Computed values

formula	system	theory	remark	result
bare Cu(111) surface	Ge atom (in Ge2H5; bonded to 3 H and Ge) of reacted Ge2H6 (split into Ge2H5 (on Cu) and H (on Cu)), surface concentration Γ = 1.14 nm⁻²	RPBE ΔSCF on r2SCAN+rVV10 geometries	not checked against measurements; a 3p hole stands in for the 3d one; other products may be lower	core-level Ge 3d5/2 binding-energy shift (relative to Ge bonded to 3 H and Ge in gaseous Ge2H6, after adding the adsorbate-free surface's work function) -2.02 eV
hydroxylated α-Al2O3(0001) (15.3 bridging OH/nm²)	Ge atom (bonded to 2 Cl, and to O of the surface) of intact adsorbed GeCl2, surface concentration Γ = 0.73 nm⁻²	r2SCAN ΔSCF on r2SCAN+rVV10 geometries	not checked against measurements; a 3p hole stands in for the 3d one	core-level Ge 3d5/2 binding-energy shift (relative to Ge bonded to 2 Cl in gaseous GeCl2) -3.16 eV; initial-state part of the Ge 3d5/2 shift (relative to Ge bonded to 2 Cl in gaseous GeCl2) -1.97 eV; final-state (screening) part of the Ge 3d5/2 shift (relative to Ge bonded to 2 Cl in gaseous GeCl2) -1.19 eV
bare NiAl(110) surface	Ge atom (in GeH3; bonded to 3 H, and to 2 Ni of the surface) of reacted GeH4 (split into GeH3 (on Ni) and H (on Ni)), surface concentration Γ = 1.08 nm⁻²	PBEsol ΔSCF on r2SCAN+rVV10 geometries	not checked against measurements; a 3p hole stands in for the 3d one; other products may be lower	core-level Ge 3d5/2 binding-energy shift (relative to Ge bonded to 4 H in gaseous GeH4, after adding the adsorbate-free surface's work function) -2.50 eV